Computed values

Task: estimate the LAK on r²SCAN geometries result for a Ga atom (bonded to 4 O; 3.03 Å from the defect) at interstitial H (charge -1; as H on metal; nearest metals In at 1.8 Å, Zn at 2.0 Å, Ga at 2.9 Å, Ga at 3.0 Å and Ga at 3.2 Å) in InGaZnO4 in the amorphous state (remark: such values missed their lab check; a learned potential made the glass; usually not the lowest form at this charge; includes a lasting rearrangement of the glass).
Answer: ⁷¹Ga quadrupole coupling constant (C_Q) -13.0 MHz